chalcopyrite CdGeP2 (I-42d) by DFT (r2SCAN) → ε(0) 13.1 [lab value: static permittivity 12.02 (chalcopyrite)]
InGdBa₂Te₅ (No. 36), after r2SCAN+rVV10 structural relaxation by r2SCANh → theoretical band gap 1.52 eV
CdDyCsSe₃ (No. 63), after r2SCAN+rVV10 structural relaxation by LC-ωPBE (remark: 4f levels left out) → theoretical lowest direct bandgap 7.75 eV [lab value: band gap 2.51 eV (single crystal, (001) face)]
beta-potassium sulfate by DFT-PBEsol → ΔH_f -1.96 eV per atom [lab value: formation enthalpy -1437.8 kJ/mol, or -2.1288 eV/atom (arcanite, 298 K)]